Computed values

Compound	System	Theory	Remark	Optical effective mass of the electrons [m_e]	Unscreened plasma energy [eV]
rutile GeO2 (P42/mnm) with H on 2.08% of the O sites (1.5×10²¹ cm⁻³)	periodic array of neutral dopants, at the undoped r2SCAN lattice, no spin-orbit coupling	LAK on r²SCAN geometries	the same calculation in HSE06 missed its lab check; the mass is rough, as the band is strongly mixed	0.828	1.58
BN in the cubic F-43m structure with 6.25% of the B atoms replaced by Si (5.3×10²¹ cm⁻³)	neutral dopants on a regular lattice, r2SCAN cell of the dopant-free crystal, SOC off	LAK on r²SCAN geometries	the same calculation in HSE06 missed its lab check	0.467	3.96
ZnS in the cubic F-43m structure with 6.25% of the S atoms replaced by Cl (1.6×10²¹ cm⁻³)	neutral dopants on a regular lattice, r2SCAN cell of the dopant-free crystal, SOC off	LAK on r²SCAN geometries	the same calculation in HSE06 missed its lab check; the mass is rough, as the band is strongly mixed; the sampled k-points may miss some valleys	0.508	2.08
Si_In-substituted γ-InSe (R3m) at an Si fraction of 3.12% on the In site, 5.3×10²⁰ cm⁻³	bulk layered, fixed cell of the undoped crystal (r2SCAN+rVV10), periodic neutral dopants, upper-half site (along z) with 3 Se and 1 In nearest neighbors, 3m site, SOC excluded	TASK on r²SCAN+rVV10 geometries	the same calculation in HSE06 missed its lab check; another form is close in energy, and other methods may prefer it; the sampled k-points may miss some valleys	0.449	1.28
hexagonal 2H-MoS2 (P63/mmc) with Mo sites 4.17% occupied by Re (7.7×10²⁰ dopants/cm³)	non-SOC calculation, bulk layered phase, ordered array of charge-neutral dopants, undoped lattice constants from r2SCAN+rVV10	LAK on r²SCAN+rVV10 geometries	the same calculation in HSE06 missed its lab check; the sampled k-points may miss some valleys	0.723	1.21
substitutionally F-doped Zn2SnO4 (P4122) (6.25% of O sites, 3.1×10²¹ cm⁻³)	dopants neutral and periodically repeated, neighbours 3 Zn and 1 Sn, cell held at the undoped r2SCAN lattice, Wyckoff site symmetry 1, SOC off	HSE06 on r²SCAN geometries	this method missed its lab check; another form is close in energy, and other methods may prefer it	0.566	2.74